First-principles data

formula  symmetry  functional  density of states within about 0.2 eV of the Fermi level [states/eV per atom]  mean Fermi velocity [10⁵ m/s]
HfIr2Cu  P4/mmm  LAK  0.864  2.963
InSb  P6$_{3}$/mmc, no. 194  HSE06  0.422  9.841